Simulation summary

## InGa2N3 [Cmc21], (310) surface
DFT-r2SCAN results
surface energy σ: 1.69 J m⁻²

## trigonal Sr17Cu18HgP18(10-11) [P-3m1]
DFT-r2SCAN results
surface energy σ: 0.95 J m⁻²

## Cs16Ag8Sc7AlBr48 [Fm-3m]
HSEsol results
density: 4.64 g/cc
formation energy ΔE_cp relative to the most competing phases: 9 meV atom⁻¹

## orthorhombic YMoO3 [Pnma]
r2SCAN+U+rVV10 results
bulk elastic modulus: 190 GPa

## monoclinic InAsTe3 [P21/m]
r2SCAN+rVV10 results
sliding barrier ΔE_slide: 2.24 meV Å⁻²

## orthorhombic Si2Se [Cmcm]
DFT-PBEsol results
heat of formation: -0.15 eV atom⁻¹

## Ca10Pb3Bi3 [P-62m]
r2SCAN+rVV10 results
cell volume per atom: 32.6 Å3/atom

## In2O(PO4) [P-1]
DFT-r2SCAN results
heat of formation: -2.10 eV atom⁻¹

## orthorhombic Y2TeSe2(103) [Immm]
r2SCAN+rVV10 results
surface energy σ: 0.59 J m⁻²

## orthorhombic Pd2Te [Pnma]
DFT-r2SCAN results
modulus of rigidity: 26 GPa
elastic modulus: 71 GPa

## Ba12PtAu6 [Im-3]
DFT-r2SCAN results
density: 6.66 g/cc
formation energy ΔE_cp relative to the most competing phases: 123 meV atom⁻¹
cohesive energy E_c: 3.18 eV atom⁻¹
DOS at the Fermi level: 1.00 per eV per atom

## MgHgSi2P4 [I-4]
DFT-r2SCAN results
heat of formation: -0.33 eV atom⁻¹